* Ga4Te3Se3 in P1, at 6 GPa: HISS average volume per atom 24.9 Å³ per atom
* K2LiScBr6 in I4/m: BEEF-vdW average volume per atom 31.1 Å³ per atom